According to transition-state theory on r2SCAN+rVV10, the reaction H* + H* → H2(g) (recombinative desorption) at neighbouring atoms of two dimers in one row (Si-H and Si-H) on H-passivated Si(001) (2×1) in which the first atom's dimer partner is one As atom (no H bonded to As, surface unit cell of 2.36 nm²) (remark: this method missed its lab check on barriers) has a log10 of the rate constant of crossing the barrier in s⁻¹ (400 °C) of -3.1, a log10 of the rate constant of crossing the barrier in s⁻¹ (600 °C) of 0.8, a log10 of the rate constant of crossing the barrier in s⁻¹ (800 °C) of 3.4 and a log10 of the rate constant of crossing the barrier in s⁻¹ (1000 °C) of 5.1.

According to transition-state theory on HSE06-D3(BJ)//r2SCAN+rVV10, the reaction SiH2Cl* → SiHCl* + H* (decomposition of an adsorbed fragment; the group's H moves to a surface Si atom that is two bonds from its site, and its Si atom bonds to a surface Si atom that is bonded to its site) at two neighbouring rebonded atoms at a step's foot (Si-SiH2Cl and Si-Cl) on stepped Si(001)-(2×1) (rebonded SB steps, otherwise clean) (4.73 nm² surface cell) (remark: r2SCAN+rVV10 missed its lab check on barriers; a bare dimer is flat rather than buckled in some state; the steps were kept buckled, though a level form with spins is lower in some methods) has a log10 of the rate constant of crossing the barrier in s⁻¹ (400 °C) of 7.6, a log10 of the rate constant of crossing the barrier in s⁻¹ (600 °C) of 8.8, a log10 of the rate constant of crossing the barrier in s⁻¹ (800 °C) of 9.6 and a log10 of the rate constant of crossing the barrier in s⁻¹ (1000 °C) of 10.2.

At the transition-state theory on rev-vdW-DF2//r2SCAN+rVV10 level, the etch step *IrF + *F → IrF2(g) (the Ir is an adatom, and takes F from the terrace) on Ir(111) at a terrace loading of 3.9 F/nm² (1.02 nm² surface cell) (remark: not checked against measurements; a higher saddle may lie on the way; a structure isn't fully relaxed; the products lie above the transition state) shows a log10 of the rate constant of crossing the barrier in s⁻¹ (25 °C) of 1.6, a log10 of the rate constant of crossing the barrier in s⁻¹ (250 °C) of 6.2 and a log10 of the rate constant of crossing the barrier in s⁻¹ (600 °C) of 8.6.

At the transition-state theory on RPBE//r2SCAN+rVV10 level, the reaction O-H* + (O)2AlEt* → (O)3Al* + C2H6 (later ligand exchange; following O-H* + AlEt3 → O-AlEt2* + C2H6 and then O-H* + O-AlEt2* → (O)2AlEt* + C2H6; the grafted Al is bonded to one Al, two O and one OH of the surface) on hydroxylated α-Al2O3(0001) surface (15.3 bridging OH nm⁻²) (1.37 nm² surface cell) (remark: r2SCAN+rVV10 missed its lab check on barriers) shows a log10 of the rate constant of crossing the barrier in s⁻¹ (100 °C) of -15.7, a log10 of the rate constant of crossing the barrier in s⁻¹ (200 °C) of -9.8, a log10 of the rate constant of crossing the barrier in s⁻¹ (300 °C) of -6.0 and a log10 of the rate constant of crossing the barrier in s⁻¹ (400 °C) of -3.3.

At the transition-state theory on r2SCAN+rVV10 level, the reaction SiHCl3(g) → SiCl3* + H* (dissociative adsorption; SiCl3 goes to the Ge atom and H to the Si atom) at the two atoms of one dimer (bare Si and bare Ge) on clean Si(001) 2×1 (2.36 nm² surface cell) (remark: this method missed its lab check on barriers) shows a log10 of the rate constant of crossing the barrier in s⁻¹ (from the adsorbed state, 800 °C) of 10.1 and a log10 of the rate constant of crossing the barrier in s⁻¹ (from the adsorbed state, 1000 °C) of 10.3.

According to transition-state theory on HSE06-D3(BJ)//r2SCAN+rVV10, the reaction H* + H* → H2(g) (recombinative desorption) at neighbouring atoms of two dimers in one row (Si-H and Si-H) on otherwise pristine Si(001)-2×1 surface except for one C atom located just underneath the site (2.36 nm² surface cell) (remark: r2SCAN+rVV10 missed its lab check on barriers; a bare dimer is flat rather than buckled in some state; a state with two lone dangling bonds may have a lower, spin-polarized form) has a log10 of the rate constant of crossing the barrier in s⁻¹ (400 °C) of -6.0, a log10 of the rate constant of crossing the barrier in s⁻¹ (600 °C) of -1.5, a log10 of the rate constant of crossing the barrier in s⁻¹ (800 °C) of 1.3 and a log10 of the rate constant of crossing the barrier in s⁻¹ (1000 °C) of 3.3.

According to transition-state theory on HSE06-D3(BJ)//r2SCAN+rVV10 with a CCSD(T) cluster correction, the etch step (*O)2(*S)SiF + HF(g) + HF(g) → (*O)2SiF2 + *SH + HF(g) (HF breaking the Si-S back bond, with a second HF as the proton's relay; S in place of one of the site's O neighbours) on single-silanol-terminated (101) surface of α-cristobalite SiO2 with a hydroxyl density of 4.9 nm⁻² (1.63 nm² surface cell) (remark: r2SCAN+rVV10 missed its lab check on barriers) has a log10 of the rate constant of crossing the barrier in s⁻¹ (from the adsorbed state, 25 °C) of -15.5, a log10 of the rate constant of crossing the barrier in s⁻¹ (from the adsorbed state, 250 °C) of -4.0 and a log10 of the rate constant of crossing the barrier in s⁻¹ (from the adsorbed state, 600 °C) of 2.1.

According to transition-state theory on r2SCAN+rVV10, the reaction H* + H* → H2(g) (recombinative desorption) at the two atoms of one dimer (Ge-H and Ge-H) on otherwise clean Si0.75Ge0.25(001)-2×1, strained to the lattice of Si (−1.0%) (2.36 nm² cell) (remark: this method missed its lab check on barriers; a higher saddle may lie on the way; one random arrangement of the alloy; other bonds change too; the surface rearranged as it relaxed) has a log10 of the rate constant of crossing the barrier in s⁻¹ (400 °C) of -0.8, a log10 of the rate constant of crossing the barrier in s⁻¹ (600 °C) of 2.5, a log10 of the rate constant of crossing the barrier in s⁻¹ (800 °C) of 4.6 and a log10 of the rate constant of crossing the barrier in s⁻¹ (1000 °C) of 6.1.